Simulation summary

When the (110) surface of BaMg3 in Fm-3m (11.0 Å film) is calculated with r2SCAN meta-GGA, the E_surf is 0.5 J/m².
We ran HSE06 hybrid DFT on CuY₃Mg₃Ge₂ (101̄0) in P6̄2m (6.2 Å slab) (remark: doubtful: it includes the strain energy of another functional's geometry) and found that its E_surf is 1.3 J/m².
We ran HSEsol on SnPt₂ (100) in I4/mmm (5.9 Å slab) (remark: doubtful: it includes the strain energy of another functional's geometry) and found that its E_surf is 1.6 J/m².
We ran r2SCAN meta-GGA on Al₅Ni₄Ti (110) in P4/mmm (6.0 Å slab) and found that its E_surf is 1.8 J/m².
When ordered Zr₀.₅Ti₁.₅N (010) in Amm2 (10.4 Å slab) is calculated with MS1 (remark: doubtful: it includes the strain energy of another functional's geometry), the E_surf is 2.2 J/m².
When MoHfN (110) in P4/nmm (9.0 Å slab) is calculated with r2SCAN meta-GGA, the E_surf is 2.2 J/m².
We ran HSE06 hybrid DFT on Pd₃Se (100) in Cmcm (3.8 Å slab) (remark: doubtful: it includes the strain energy of another functional's geometry) and found that its E_surf is 1.2 J/m².
When the (11-20) surface of SrInAlGe2 in P3m1 (8.7 Å film) is calculated with HSE06 hybrid DFT (remark: doubtful: it includes the strain energy of another functional's geometry), the E_surf is 0.7 J/m².
We ran r²SCAN+SOC on Pd₁₃Si₂ (010) in P1̄ (12.0 Å slab) (remark: doubtful: it includes the strain energy of another functional's geometry) and found that its E_surf is 1.6 J/m².
We ran PET-OMat-S (machine-learned potential) on Ni₃Mn (0001) in R3̄m (16.2 Å slab) and found that its E_surf is 2.0 J/m².
We ran r2SCAN meta-GGA on Ag₂Au₄Ca (101) in I4/mmm (4.3 Å slab) and found that its E_surf is 1.0 J/m².
We ran PET-OMAD-S (machine-learned potential) on the (100) surface of Au2CuSn3 in C2/m (19.5 Å film) and found that its E_surf is 0.9 J/m².
We ran optB86b-vdW+SOC on the (10-11) surface of Co3Al4 in R-3m (3.4 Å film) (remark: doubtful: it includes the strain energy of another functional's geometry) and found that its E_surf is 2.3 J/m².
When Ti₃Ge (100) in Cmcm (9.0 Å slab) is calculated with MACE-MPA-0 (machine-learned potential), the E_surf is 2.1 J/m².
When the (010) surface of Cd2HgSSe2 in Cmc21 (11.0 Å film) is calculated with GGA-PBEsol, the E_surf is 0.3 J/m².
When ordered Cd₀.₈Zn₀.₂O (112̄0) in R3m (5.2 Å slab) is calculated with HISS (remark: doubtful: it includes the strain energy of another functional's geometry), the E_surf is 0.9 J/m².
We ran DFT-LDA on the (010) surface of FeGeOS in P212121 (3.6 Å film) (remark: doubtful: it includes the strain energy of another functional's geometry) and found that its E_surf is 0.6 J/m².
We ran SevenNet-l3i5 (machine-learned potential) on the (100) surface of Cs2AuH5 in I4mm (12.4 Å film) and found that its E_surf is 0.1 J/m².
We ran HSE06 hybrid DFT on TlKCl₄ (001) in I4₁/a (3.8 Å slab) and found that its E_surf is 0.1 J/m².
When Al₅Ni₃Pt₂ (101) in P4/mmm (11.6 Å slab) is calculated with BEEF-vdW (remark: doubtful: it includes the strain energy of another functional's geometry), the E_surf is 2.0 J/m².
We ran GGA-PBEsol on the (100) surface of Mo3CrC4 in Imm2 (7.1 Å film) and found that its E_surf is 3.7 J/m².
When PtRuTa₂ (001) in C2/m (14.5 Å slab) is calculated with GGA-PBEsol, the E_surf is 2.5 J/m².
We ran HSE06 hybrid DFT on cobalt digermanide (100) in C2/m (10.8 Å slab) (remark: doubtful: it includes the strain energy of another functional's geometry) and found that its E_surf is 1.2 J/m².
When Sr₂Sb₂Te (101) in I4/mmm (16.6 Å slab) is calculated with r2SCAN meta-GGA, the E_surf is 0.4 J/m².
We ran PET-MAD-S 1.6 (machine-learned potential) on Ag₃Au₂La₃ (101̄0) in P6̄2m (12.9 Å slab) and found that its E_surf is 1.1 J/m².
When Cr₆Ta₇ (101̄1) in R3̄m (8.4 Å slab) is calculated with r2SCAN meta-GGA, the E_surf is 3.2 J/m².
We ran vdW-DF3-opt2 on ordered Cd₀.₅Hg₀.₅S (010) in Pmc2₁ (14.3 Å slab) (remark: doubtful: it includes the strain energy of another functional's geometry) and found that its E_surf is 0.3 J/m².
When barium iridate (101̄0) in P6₃mc (19.8 Å slab) is calculated with HSE06 hybrid DFT (remark: doubtful: it includes the strain energy of another functional's geometry), the E_surf is 0.4 J/m².
When SnAuMg₂ (110) in P4/mmm (11.5 Å slab) is calculated with HSE03+SOC (remark: doubtful: it includes the strain energy of another functional's geometry), the E_surf is 0.7 J/m².
When In₂CuSb₂ (001) in P2₁/c (8.4 Å slab) is calculated with GGA-PBEsol, the E_surf is 0.5 J/m².
We ran GGA-PBEsol on the (11-20) surface of TaCoNiSi3 in R3m (7.7 Å film) and found that its E_surf is 2.2 J/m².
When the (110) surface of ZrTiMoPd in F-43m (6.8 Å film) is calculated with mBEEF (remark: doubtful: it includes the strain energy of another functional's geometry), the E_surf is 2.1 J/m².